First-principles data

Calculations on Ba2CrTaO6 [No. 160] with r2SCAN meta-GGA yield a heat of formation of -3.09 eV atom⁻¹.

Calculations on NiMn2Se4 [No. 12] with r2SCAN+rVV10 yield a heat of formation of -0.59 eV atom⁻¹.

With r2SCAN+rVV10, we obtain for RbKAuAs [No. 59] a density of 5.44 g/cm3, an energy above the lowest-energy combination of other phases of 6 meV per atom and an E_coh of 2.74 eV atom⁻¹.

Calculations on Ta2V3Os3 [Pm] with r2SCAN meta-GGA yield a heat of formation of -0.34 eV atom⁻¹.